Computed values

- GaTe, sheet: PBE ionization energy 5.30 eV
- Zr2S2SeTe, 2D sheet, biaxially strained in plane by +1.5%: BLYP ionization energy 4.93 eV
- In3GaSe3S, 2D sheet, biaxially strained in plane by +1.5%: HSE06 ionization energy 6.40 eV
- HfSnSSe3, 2D sheet, biaxially strained in plane by -1.5%: r2SCAN ionization energy 6.16 eV
- In3Al2GaSe6, sheet, +0.75% biaxial strain in its plane: PBEsol+D3(BJ) (remark: doubtful) ionization energy 5.99 eV
- BiSb3Se6, sheet: PBEsol ionization energy 5.49 eV
- Sb (antimony), 2D sheet: PBEsol ionization energy 4.77 eV
- Sb2SeTe2, 2D sheet, biaxially strained in plane by +0.75%: PBEsol (remark: doubtful) ionization energy 5.52 eV
- As2Te3, sheet: r2SCAN+D3(BJ) ionization energy 4.82 eV
- TlGaSSe, sheet: HSE06@PBE (remark: doubtful) ionization energy 6.07 eV
- GeC (germanium carbide), 2D sheet: MS2 ionization energy 4.93 eV
- BiSbTe3, sheet: WC (remark: doubtful) ionization energy 4.24 eV